First-principles data

Task: estimate the r2SCAN+U+rVV10 result for CsErMnCl6 (P312).
Answer: atomic volume 33 Å^3/atom

Task: estimate the r²SCAN result for triclinic LiPa<sub>9</sub>O<sub>20</sub> (P-1, triclinic).
Answer: calculated VBM–CBM gap 0.0 eV

Task: estimate the r2SCAN+rVV10 result for C18H13ClN2O (P-1).
Answer: occupation n_2p per C atom 2.8, occupied C 2p band center relative to the valence band maximum -4.90 eV, occupation n_1s per H atom 0.7, occupied H 1s band center relative to the valence band maximum -5.67 eV, occupation n_2p per O atom 4.6 and occupied O 2p band center relative to the valence band maximum -3.23 eV

Q: What does r2SCAN+rVV10 give for orthorhombic C<sub>5</sub>H<sub>9</sub>NO<sub>3</sub>S (P2<sub>1</sub>2<sub>1</sub>2<sub>1</sub>, orthorhombic)?
A: The calculated minimum direct energy gap is 4.73 eV.

Q: What does r2SCAN+rVV10 give for rhombohedral BaZr<sub>4</sub>Se<sub>8</sub> (R-3m, rhombohedral)?
A: The nearest-neighbour bond length d(Zr–Se) is 2.68 Å and the nearest-neighbour bond length d(Ba–Se) is 3.19 Å.

Task: estimate the r2SCAN+U result for trigonal Ba<sub>3</sub>Fe<sub>3</sub>TaSi<sub>2</sub>O<sub>14</sub> (P321, trigonal).
Answer: ⟨q<sub>Bader</sub>⟩(Ba) 1.66 e, ⟨q<sub>Bader</sub>⟩(Fe) 1.88 e, ⟨q<sub>Bader</sub>⟩(Ta) 3.04 e, ⟨q<sub>Bader</sub>⟩(Si) 3.30 e and ⟨q<sub>Bader</sub>⟩(O) -1.45 e

Q: What does r²SCAN give for tetragonal NaZnVO<sub>4</sub> (I-4, tetragonal)?
A: The effective mass of electrons is 1.90 m0.

Task: estimate the r²SCAN result for tetragonal Co<sub>2</sub>MoSi (P4/mmm, tetragonal).
Answer: nearest-neighbour bond length d(Co–Si) 2.32 Å and nearest-neighbour bond length d(Co–Mo) 2.66 Å

Task: estimate the r²SCAN result for monoclinic Ti<sub>6</sub>Ni<sub>2</sub>N (C2/m, monoclinic).
Answer: 44 component of the elastic stiffness tensor in Voigt notation 48.8 GPa, 55 component of the elastic stiffness tensor in Voigt notation 56.4 GPa, 66 component of the elastic stiffness tensor in Voigt notation 69.1 GPa, 15 component of the elastic stiffness tensor in Voigt notation 8.1 GPa, 25 component of the elastic stiffness tensor in Voigt notation 10.5 GPa and 35 component of the elastic stiffness tensor in Voigt notation 5.1 GPa

Q: What does r²SCAN give for orthorhombic SrCrPa<sub>2</sub>O<sub>8</sub> (Cmmm, orthorhombic)?
A: The electron effective mass along [100] is 2.5 m0.

Q: What does r²SCAN give for cubic YMgAuGa (F-43m, cubic)?
A: The spectral position of the reflectivity minimum is 670 nm and the reflectance R(λ<sub>dip</sub>) is 55 %.

Task: estimate the r2SCAN+rVV10 result for triclinic FeIn<sub>2</sub>Te<sub>3</sub>Se (P1, triclinic).
Answer: nearest-neighbour bond length d(Fe–Se) 2.45 Å, nearest-neighbour bond length d(Fe–Te) 2.63 Å and nearest-neighbour bond length d(In–Se) 2.63 Å